DFT results

At the LAK on r2SCAN geometries level, a Ga atom (bonded to 4 O at 1.85 to 1.88 Å) in amorphous indium gallium oxide with an atomic In:Ga ratio of 1:2 (pristine structure from quench run 5) (remark: such values missed their lab check; a learned potential made the glass) shows a C_Q(⁷¹Ga) of -12.1 MHz.